DFT results

- 3C-CSi (F-43m, no. 216), copper interstitial defect, defect charge of +1: HSE06 (partly with r2SCAN force constants) + T-matrix (remark: not checked against measurements; the defect's scattering is probably a little low; a weak resonance can come from the cell's size) frequency of resonant phonon scattering 4.9 THz
- diamond (C), substitutional barium, neutral charge state: HSE06 (partly with r2SCAN force constants) + T-matrix (remark: not checked against measurements; from a small supercell, whose images affect the defect strongly) frequency of resonant phonon scattering 5.4 THz